low-density amorphous InGaZnO$_4$ (5.53 g/cm³), O atom (bonded to 3 In and 1 Zn; 2.88 Å from the defect) at an O vacancy holding one H (charge -1; as H on metal; the missing O was bonded to 3 In and 1 Ga; nearest metals Ga at 2.0 Å, In at 2.2 Å, In at 2.3 Å, In at 2.7 Å and In at 3.0 Å)
functional: r2SCAN meta-GGA
remark: not checked against measurements; a learned potential made the glass; metals trap two of the electrons, and in HSE06 such forms are almost never as stable as charge +1; without the cell's charged background, about 0.2 eV higher per unit of positive charge; with the core hole its sign may differ
initial-state O 1s binding-energy shift (relative to its element's mean in the defect-free film): 0.42 eV
initial-state O 1s binding-energy shift (relative to the same atom without the defect): 0.00 eV